{"compound": "LaMoAl4", "space_group": "Pmma", "system": "on the lattice of LaFeAl4", "method": "r2SCAN", "electronic DOS in a window of about ±0.4 eV centered on the Fermi energy [states/eV per atom]": 0.480, "degree of spin polarisation around E_F [%]": 11.06, "largest on-site spin moment [Bohr magnetons]": 0.702}
{"compound": "Cu3FePdNi3", "space_group": "P4mm", "method": "EAM (force field)", "polycrystalline shear modulus in the Voigt-Reuss-Hill approximation [GPa]": 56.36, "VRH Young's modulus [GPa]": 148.6, "C11 [GPa]": 230.5, "C12 [GPa]": 57.64, "C13 [GPa]": 117.9, "C33 [GPa]": 178.8}